First-principles data

AM05 gives FePtNi2 [#164] an electronic density of states near the Fermi level (within about 0.2 eV) of 1.111 states/eV per atom, a mean magnitude of the group velocity on the Fermi surface of 3.017 10⁵ m/s, a spin polarisation of the electronic states near the Fermi level of -64.89 % and a largest single-site spin moment (m_max) of 2.691 μB.

DFT-LDA predicts that TiHf2NbO8 [#47] (+2.4% biaxial strain in the (100) plane) (remark: doubtful) has an electronic density of states near the Fermi level (within about 0.4 eV) of 0.277 states/eV per atom.